Computed values

[rev-vdW-DF2//r2SCAN+rVV10] amorphous SiO2 with 4.1 OH/nm², reaction O-H* + Ta(NMe2)5 → O-Ta(NMe2)4* + HNMe2 (Ta(NMe2)5 = pentakis(dimethylamido)tantalum) at a full inhibitor layer of (dimethylamino)trimethylsilane (bound by SiMe3(NMe2) + H* → SiC3H9* + C2H7N; 2.8 per nm²), 1.45 nm² cell (remark: not checked against measurements; a higher saddle may lie on the way; one patch of a glass that a learned potential made; the slab has a lower form): transition-state energy referenced to the reactants at infinite separation = 2.79 eV, reaction barrier from the adsorbed state = 3.38 eV, transition-state destabilization by the inhibitor (positive if raised), inhibited minus uninhibited surface at their respective best sites = 3.88 eV